crystal	space group	system	method	electronic density of states near the Fermi level (within about 0.4 eV) [states/eV per atom]
rhombohedral La₂Ru₃Ni	R-3m, no. 166	neutral Ni-site vacancy, supercell of 24 atoms	HSE06	0.505
Ti3Nb3Ir2	R32	-	HISS	0.573